Simulation summary

Calculations on BaCa₃Zr₄O₁₂ (P4̄2m) with DFT-r2SCAN (remark: doubtful: the cell and its end members may not have kept one structure) yield a mixing energy relative to BaZrO₃ and CaZrO₃ in the I4/mcm structure of 15.75 meV/atom.